Calculated properties

Ca<sub>2</sub>MgGeN in P4/mmm by DFT (r2SCAN) => NN Mg–N separation 2.03 Å, NN Ca–N separation 2.46 Å, NN Ca–Ge separation 3.19 Å
rubidium barium indium arsenide RbBaInAs<sub>2</sub> in C2/m by r2SCAN+rVV10 => NN In–As separation 2.66 Å, NN Ba–As separation 3.20 Å, NN Rb–As separation 3.38 Å
chromium rhodium boride Cr<sub>2</sub>RhB<sub>2</sub> in Immm by DFT (r2SCAN) => nearest-neighbour B–B distance 1.67 Å, NN Rh–B separation 2.14 Å, NN Cr–B separation 2.21 Å
intermetallic ScCu in Cmcm by DFT (r2SCAN) => nearest-neighbour Cu–Cu distance 2.62 Å, NN Sc–Cu separation 2.71 Å